| formula | symmetry | system | functional | remark | ionization potential [eV] | measured |
|---|---|---|---|---|---|---|
| cubic IrTaGe | F$\bar{4}$3m | (110) surface, 12.6 Å thick layer | hybrid DFT (HSE06) | - | 4.62 | - |
| orthorhombic TiZr$_{2}$GeO$_{8}$ | Cmmm | (100) surface, 9.9 Å thick layer | r²SCAN+D3(BJ) | - | 7.87 | - |
| monoclinic TiHf$_{3}$S$_{2}$Se$_{6}$ | C2 | free-standing 2D crystal, 2 layers thick | HSE06+D3 | - | 6.08 | - |
| monoclinic AlCsSe$_{2}$ | C2/c | (001) surface, 11.1 Å thick layer | DFT (PBEsol) | - | 5.20 | - |
| KF | Pm-3m | (110) surface, 11.2 Å film | DFT-LDA | - | 5.81 | KF (Fm-3m): ionisation energy = 10.44 eV (photoelectric threshold) |
| HfO2 | Pca21 | (110) surface, 10.9 Å film | DFT-LDA | - | 5.89 | - |
| tetragonal Cd$_{2}$SeTe | P4/nmm | (100) surface, 4.2 Å thick layer | sX-LDA | doubtful: this k-mesh is coarse for a metal | 5.27 | - |
| CdTe | Pnma | (010) surface, 9.5 Å film | DFT (r2SCAN) | - | 5.39 | CdTe (F-43m): ionisation energy = 5.8 eV |
| Sb$_{2}$Te$_{5}$ | - | $\mathrm{Sb_{Te}}^{0}$ center (4-fold site) in a sheet, 35-atom supercell | hybrid DFT (HSE06) | - | 5.40 | - |
| monoclinic VNbO$_{5}$ | P2$_{1}$/m | (010) surface, 5.5 Å thick layer | vdW-DF | - | 7.17 | - |
| hexagonal ZnFrAs | P$\bar{6}$m2 | (11$\bar{2}$0) surface, 4.2 Å thick layer | DFT (PBEsol) | - | 3.05 | - |
| rhombohedral AcCsTe$_{2}$ | R$\bar{3}$m | (11$\bar{2}$0) surface, 9.7 Å thick layer | DFT (PBEsol) | - | 4.29 | - |
| orthorhombic HgGeSe | Pmn2$_{1}$ | (100) surface, 7.8 Å thick layer | HISS | - | 4.86 | - |
| NbNaK$_{2}$Se$_{4}$ | - | (100)-oriented slab, film thickness ~12 Å, plane indexed on the ordered lattice, S replacing the outermost Se atoms | TM | doubtful: the cell isn't fully relaxed | 5.53 | - |
| Mo$_{2}$WSe$_{3}$Te$_{3}$ | - | $\mathrm{Se_{Te}}^{0}$ center (next to 2 Mo and 1 W) in a sheet, 27-atom supercell | DFT (r2SCAN) | doubtful | 5.11 | - |
| monoclinic Cd$_{3}$MgS$_{2}$Te$_{2}$ | Cm | (010) surface, 10.9 Å thick layer | DFT (PBEsol) | - | 5.64 | - |